Compound & Symmetry & Case & Method & Result \\
\hline
BiIPo & P3m1 & - & r2SCAN+rVV10 & cell volume per atom 39 Å^3/atom \\
BaAg2SbTe4 & I222 & - & r2SCAN+rVV10 & ε″ (interband, 0.5 eV) 4.1; ε″ (interband, 0.75 eV) 3.9; ε″ (interband, 1 eV) 7.5; ε″ (interband, 1.25 eV) 7.4; ε″ (interband, 1.5 eV) 11; ε″ (interband, 2 eV) 9.8 \\
Ba$_2$MgZn$_3$ & Cmcm & - & r²SCAN & mean atoms-in-molecules (AIM) charge on Ba 1.03 e; mean atoms-in-molecules (AIM) charge on Mg 0.35 e; mean atoms-in-molecules (AIM) charge on Zn -0.80 e \\
CsBiHgCl6 & P312 & - & r2SCAN shifted to the HSE06 gap + SOC & direct absorption edge (α = 1 μm⁻¹) 4.07 eV; calculated absorption threshold measured from the band-gap energy 0.04 eV; direct absorption edge (α = 10 μm⁻¹) 4.09 eV; direct optical absorption coefficient α at λ = 589 nm 0.00 per μm; η$_{max}$ of an ideal 0.5 μm thick solar cell (direct transitions only) 0.0 % \\
Ag$_2$AlBa$_8$ & Cm & - & r²SCAN & Fermi-level density of states 0.90 per eV per atom \\
EuAu2AlSi & P4/nmm & 151Eu Mössbauer spectrum & r²SCAN & Eu isomer shift relative to EuF$_3$ -9.1 mm/s; quadrupole coupling eQV_zz at the Eu site 7.03 mm/s; electric field gradient (EFG) V$_{zz}$ at europium nuclei 5.59 ×10²¹ V/m²; Eu quadrupolar asymmetry parameter η$_Q$ 0.06 \\
CaSr$_3$ & Pm$\bar{3}$m & - & r²SCAN & L* 89; CIE 1976 a* coordinate -4; yellowness (b*) 12; CIE 1976 a,b chroma 13 \\
Au$_3$Ba$_2$Bi$_4$Zn & P$\bar{4}$m2 & - & r2SCAN+rVV10 & occupation n_5p per Ba atom 6.0; Ba 5p-band center vs. E$_F$ (occupied states) -14.30 eV; occupation n_5d per Au atom 9.7; Au 5d-band center vs. E$_F$ (occupied states) -4.79 eV; occupation n_3d per Zn atom 10; Zn 3d-band center vs. E$_F$ (occupied states) -7.75 eV \\
yttrium nickelate & R$\bar{3}$c & - & r2SCAN+U & saturation magnetization 0.22 T; spin polarization at the Fermi level 100 % \\
RbScAu2Sb2 & P-3m1 & - & r2SCAN+rVV10 & mean interband ε″ (800–2500 nm) 8.0 \\
C2H2F3KO4S & P21/c & - & r2SCAN+rVV10 & CB effective mass m$_n$* within the layers 0.83 m_0; m$_e$* (DOS) 0.82 m_0; N$_C$ (300 K) 1.9e+19 cm^-3; energy offset of the second conduction band from the first 0.76 eV; effective mass of holes 17 m_0; in-plane effective mass of holes 11 m_0 \\
B$_4$ErRe & Pbam & - & r²SCAN & mean atoms-in-molecules (AIM) charge on Er 1.71 e; mean atoms-in-molecules (AIM) charge on Re 0.34 e; mean atoms-in-molecules (AIM) charge on B -0.51 e \\
HfP$_2$Se$_6$ & R3 & - & r2SCAN+rVV10 & stiffness coefficient c$_{11}$ 58.6 GPa; stiffness coefficient c$_{12}$ 17.8 GPa; stiffness coefficient c$_{13}$ 2.1 GPa; stiffness coefficient c$_{33}$ 26.6 GPa; stiffness coefficient c$_{44}$ 7.9 GPa; stiffness coefficient c$_{14}$ -0.4 GPa \\
BaGeS$_4$Si & P2$_1$/m & - & r2SCAN+rVV10 & energy separation ΔE to the next valence band 0.07 eV \\
MgNa$_2$Te$_4$Th & P2/m & - & r2SCAN+rVV10 & occupation n_6d per Th atom 2.4; occupation n_5f per Th atom 0.6; occupied Th 5f band centre relative to the VBM -0.97 eV; occupation n_5s per Te atom 1.8; occupied Te 5s band centre relative to the VBM -9.99 eV; occupation n_5p per Te atom 4.9 \\
K2 Pr1 S4 Sm1 & P2/m, no. 10 & - & r2SCAN+rVV10 & b-axis hole effective mass 0.68 m_0; m*$_h$,a 0.68 m_0; hole effective mass perpendicular to the ab plane 3.2 m_0 \\